According to r²SCAN, orthorhombic Ta3VPt8Ni4 in No. 23 has a mean interatomic distance between vanadium and its 12 nearest neighbouring atoms of 2.713 Å.